{"compound": "CsBa(BH4)3", "space_group": "P21212", "method": "hybrid DFT (HSE06)", "theoretical minimum vertical gap between the valence and conduction bands [eV]": 7.31, "theoretical band gap in the presence of spin-orbit coupling [eV]": 7.28}